Simulation summary

| Crystal | Symmetry | experimental value | Theory | Result |
|---|---|---|---|---|
| gamma-Ag3SI | - | Ag3SI (β, Pm-3m): optical gap = 1.11 eV (298 K, annealed, photoacoustic spectroscopy) | GW (G₀W₀@LDA) | computed band gap 0.94 eV |
| BiCo7O12 | Im-3 | - | r²SCAN | highest spin magnetic moment among all atomic sites 1.880 μ_B |